Calculated properties

(SF3)(BF4) (P2_12_12_1) by HSE06 hybrid DFT → calculated least direct gap 7.76 eV
Pd6SiSb2 (P-62m) by r2SCAN meta-GGA → ratio of the second-greatest to the greatest of the three principal plasma energies 1, share of sunlight that a flat surface absorbs 41 %, transmittance of daylight through a film 10 nm thick 20 %, plasmonic quality −ε1/ε2 at 532 nm 0.35, reflectance at 532 nm 60 %, contrast of the reflectance between polarisations at 532 nm 2 points